DFT results

According to r²SCAN, V(O)^× (site 4 of 4) in CuLa3O6 [Cmc2_1] (40-atom cell, μ_i = μ_i(pure element)) has an E_f of 2.12 eV.
According to SevenNet-0 (machine-learned potential), Ti(Au)^× in AuPtTi [I4mm] (27-atom cell, μ_i = μ_i(pure element)) has an E_f of -0.02 eV.
At the mBEEF level, Nb(Zr)^× (site 1 of 3) in Al2NbZr3C2 [P3m1] (32-atom cell, μ_i = μ_i(pure element)) (remark: doubtful: it includes the strain energy of another functional's geometry) shows an E_f of 0.53 eV.
According to PET-OMat-S (machine-learned potential), H(i)^× in Ga4ZnIr [I4/mcm] (24-atom cell, μ_i = μ_i(pure element)) has an E_f of 0.38 eV.
According to GGA-PBEsol, Al(Mn)^× in AlFe2Mn [F-43m] (32-atom cell, μ_i = μ_i(pure element)) (remark: doubtful) has an E_f of -0.13 eV.
At the optB88-vdW level, Ag(In)^× (next to 3 Ag and 6 In) in In2Ag3Au3 [P3m1] (32-atom cell, μ_i = μ_i(pure element)) (remark: doubtful: it includes the strain energy of another functional's geometry) shows an E_f of -0.63 eV.
At the PET-OMat-S (machine-learned potential) level, V(Al)^× (11-fold site) in Al4Cu9 [P-43m] (aluminum-rich, 52 atoms/cell) shows an E_f of 1.78 eV.
At the r²SCAN+SOC level, V(Ir)^× in Pd3IrSc2Si4 [P-4m2] (40-atom cell, μ_i = μ_i(pure element)) (remark: doubtful: it includes the strain energy of another functional's geometry) shows an E_f of 2.54 eV.
At the HSE06 level, V(Pd)^× (site 2 of 2) in Pd4GeSe8 [R-3m] (26-atom cell, μ_i = μ_i(pure element)) (remark: doubtful: it includes the strain energy of another functional's geometry) shows an E_f of 3.04 eV.
At the GGA-PBEsol level, a neutral Ta vacancy (site 2 of 3) in Ta6Nb2CN3 [P2/m] (24-atom cell, from the pure elements) shows an E_f of 3.03 eV.
According to r²SCAN, V(Y)^× (next to 2 As, 1 P and 3 Te) in Y6As2PTe3 [P-1] (36-atom cell, μ_i = μ_i(pure element)) has an E_f of 2.61 eV.
According to r²SCAN, V(Li)^× (site 1 of 6) in TaLi3O4 [P2/c] (48-atom cell, μ_i = μ_i(pure element)) has an E_f of 5.24 eV.
At the GGA-PBEsol level, V(Se)^× (6-fold site) in In6Se3S2 [C2/m] (33-atom cell, μ_i = μ_i(pure element)) shows an E_f of 1.82 eV.
According to PET-OMat-S (machine-learned potential), V(Te)^× in KRb2TeH [P4/mmm] (40-atom cell, μ_i = μ_i(pure element)) has an E_f of 3.69 eV.
At the r²SCAN+SOC level, V(Sc)^× in BiZrSc [I4/mmm] (30-atom cell, μ_i = μ_i(pure element)) shows an E_f of 1.55 eV.
According to mBEEF, V(Ga)^× in GaIn2PSb2 [I-4m2] (30-atom cell, μ_i = μ_i(pure element)) (remark: doubtful: it includes the strain energy of another functional's geometry) has an E_f of 2.71 eV.